Q: What does rev-vdW-DF2 with spin-orbit coupling give for a GaS multilayer of 4 layers with stacking sequence AbbA, CaaC, AbbA, BccB (sites lettered from the bottom, anions in capitals) (remark: not checked against measurements)?
A: The ΔV (electrostatic potential averaged over atomic sites, layer 2 − layer 1, counted from the bottom) is 22.8 mV, the ΔV (electrostatic potential averaged over atomic sites, layer 3 − layer 2, counted from the bottom) is -16.1 mV and the ΔV (electrostatic potential averaged over atomic sites, layer 4 − layer 3, counted from the bottom) is -22.7 mV.